Q: What does harmonic transition-state theory on r2SCAN+rVV10//rev-vdW-DF2 give for the reaction H2* → 2 H* on Ru(0001) precovered with 1.3 PhEt per nm² (1.59 nm² cell, PhEt: ethylbenzene) (remark: the same calculation in rev-vdW-DF2 missed its lab check on clean surfaces' barriers)?
A: The log10(k_1/s⁻¹), forward step, T = 200 °C is 13.0, the log10(k_1/s⁻¹), forward step, T = 300 °C is 13.1, the log10(k_1/s⁻¹), forward step, T = 400 °C is 13.1, the log10 of the reverse rate coefficient in s⁻¹ per surface site at 300 °C, for unit coverages of the reacting species is 7.6 and the log10 of the reactive sticking coefficient at 300 °C, neglecting site blocking by the layer is 0.0.

Q: What does CCSD(T)//ωB97X-D3(BJ) give for the gas-phase dissociation GeH2(iPr) → GeH(iPr) + H (remark: not checked against measurements)?
A: The 0 K bond dissociation energy is 2.41 eV.

Q: What does rev-vdW-DF2 give for SiH2SiH2 on Co/Si-terminated CoSi(100) in the presence of preadsorbed silicon (12.8 × 10¹⁴ atoms/cm²) (A = 1.17 nm²) (remark: the surface itself rearranges)?
A: The nearest-neighbor distance from adsorbate Si to surface Si is 2.35 Å, the Si–H bond distance in the adsorbate is 1.50 Å and the d(Si–Si) in the adsorbate is 2.37 Å.

Task: estimate the ωB97X-D3(BJ) result for gaseous PMe2Ph (name: dimethyl(phenyl)phosphine).
Answer: E_ZPE 4.586 eV

Task: estimate the r2SCAN+rVV10 result for Si(OEt)4 adsorbed on fluorinated monoclinic ZrO2(-111), with 18.0 F per nm² (0.75 intact molecules per nm²) (remark: the surface is metastable, as it has a lower form; a bond of the surface opens).
Answer: E_def(surface) 1.98 eV, ΔE_def of the adsorbate 0.52 eV, interaction energy between the distorted adsorbate and distorted surface -4.12 eV and E_ads,nl (nonlocal dispersion part of the adsorption energy) -0.34 eV

Q: What does r2SCAN-D4//ωB97X-D3(BJ) give for the gas-phase dissociative electron attachment e⁻ + W(CO)4(CNMe) → W(CO)4⁻ + CNMe (CNMe: methyl isocyanide) (remark: not checked against measurements)?
A: The E_th (thermochemical, 0 K) is 0.12 eV.

Task: estimate the transition-state theory on r2SCAN+rVV10 result for the reaction Ru(chd)(CO)3 → Ru(chd)(CO)2* + CO (Ru(chd)(CO)3 = tricarbonyl(1,3-cyclohexadiene)ruthenium) at a full inhibitor layer of acetic acid (bound by AcOH + OH* → C2H3O2* + H2O; 0.7 per nm²) on methylated amorphous SiO2 as a model for SiOCH, with 2.8 Si–CH3 nm⁻² and 1.4 OH nm⁻² (1.45 nm² supercell, gas pressure 10 Pa) (remark: not checked against measurements; an unconfirmed saddle; one patch of a glass that a learned potential made; the slab may have a lower form; with estimated vibrations).
Answer: log10(r_net / s⁻¹) per site at 150 °C, competing reactions neglected -12.5, log10(r_net / s⁻¹) per site at 250 °C, competing reactions neglected -10.2 and log10(r_net / s⁻¹) per site at 350 °C, competing reactions neglected -8.6

Task: estimate the r2SCAN result for Ga-doped Si3Ge (P-4m2, 2.08% of Si sites substituted, 7.5×10²⁰ cm⁻³) (ordered alloy, periodic array of neutral dopants, site beside 2 Si and 2 Ge, at the undoped r2SCAN lattice, site symmetry mm2, no spin-orbit coupling) (remark: the same calculation in HSE06 missed its lab check; another form is close in energy, and other methods may prefer it).
Answer: calculated shift in bandgap energy from the undoped to the doped crystal (host-like band edges) -0.051 eV